Calculated properties

| Crystal | Method | Length of the breaking Ti-F bond in the transition state [Å] | Fluorine-aluminum distance in the activated complex (bond being formed) [Å] | TS imaginary mode frequency with a frozen slab (absolute value) [1/cm] | Bader charge on the adsorbate in the transition state (net) [e] | Change in forward activation energy on including zero-point energy [eV] |
|---|---|---|---|---|---|---|
| the reaction TiF4* + AlCl3* → AlCl3F* + TiF3* on Al-terminated Al3Ti(110) | rev-vdW-DF2 | 2.99 | 2.11 | 106 | -3.37 | -0.02 |